Calculated properties

* uranium neptunium oxide (UNpO4) in R-3m: r²SCAN+U 6d-projected electron count per U site in the occupied bands 1.4, mean energy of the filled uranium 6d states measured from the valence band edge -5.16 eV, 5f-projected electron count per U site in the occupied bands 2.7, mean energy of the filled uranium 5f states measured from the valence band edge -1.24 eV, 6d-projected electron count per Np site in the occupied bands 1.3, mean energy of the filled neptunium 6d states measured from the valence band edge -5.03 eV
* PtSn6Sb in C2/m: DFT-r2SCAN 5d-projected electron count per Pt site in the occupied bands 9.0, Pt 5d-band center vs. E_F (occupied states) -3.94 eV, 5s-projected electron count per Sn site in the occupied bands 1.6, Sn 5s-band center vs. E_F (occupied states) -7.13 eV, 5p-projected electron count per Sn site in the occupied bands 2.4, Sn 5p-band center vs. E_F (occupied states) -3.02 eV
* Sr5Bi2Te2S6 in P-3m1: r²SCAN+rVV10 6s-projected electron count per Bi site in the occupied bands 2.0, mean energy of the filled bismuth 6s states measured from the valence band edge -10.38 eV, 6p-projected electron count per Bi site in the occupied bands 2.5, 5s-projected electron count per Te site in the occupied bands 1.9, mean energy of the filled tellurium 5s states measured from the valence band edge -10.39 eV, 5p-projected electron count per Te site in the occupied bands 4.3
* Rb2HfBr2Cl4 in I4/mmm: r²SCAN+rVV10 4p-projected electron count per Rb site in the occupied bands 6.0, mean energy of the filled rubidium 4p states measured from the valence band edge -8.97 eV, 5d-projected electron count per Hf site in the occupied bands 2.5, 4p-projected electron count per Br site in the occupied bands 5.5, mean energy of the filled bromine 4p states measured from the valence band edge -1.14 eV, 3p-projected electron count per Cl site in the occupied bands 5.5
* gadolinium cobalt boride (Gd3Co11B4) in P6/mmm: DFT-r2SCAN 5d-projected electron count per Gd site in the occupied bands 2.4, Gd 5d-band center vs. E_F (occupied states) -2.91 eV, 4f-projected electron count per Gd site in the occupied bands 7.0, Gd 4f-band center vs. E_F (occupied states) -4.66 eV, 3d-projected electron count per Co site in the occupied bands 7.8, Co 3d-band center vs. E_F (occupied states) -2.47 eV
* Y-Pd-Ag compound YPd9Ag2 in P4/mmm: DFT-r2SCAN 4d-projected electron count per Y site in the occupied bands 1.9, Y 4d-band center vs. E_F (occupied states) -2.82 eV, 4d-projected electron count per Pd site in the occupied bands 9.4, Pd 4d-band center vs. E_F (occupied states) -2.34 eV, 4d-projected electron count per Ag site in the occupied bands 9.8, Ag 4d-band center vs. E_F (occupied states) -4.26 eV
* BSeCl in C2/m: r²SCAN+rVV10 2p-projected electron count per B site in the occupied bands 2.2, 4p-projected electron count per Se site in the occupied bands 4.2, mean energy of the filled selenium 4p states measured from the valence band edge -2.20 eV, 3p-projected electron count per Cl site in the occupied bands 5.2, mean energy of the filled chlorine 3p states measured from the valence band edge -3.41 eV
* Ti-Nb-Ga compound Ti3NbGa2 in P-3m1: DFT-r2SCAN 4p-projected electron count per Ga site in the occupied bands 2.6, Ga 4p-band center vs. E_F (occupied states) -2.40 eV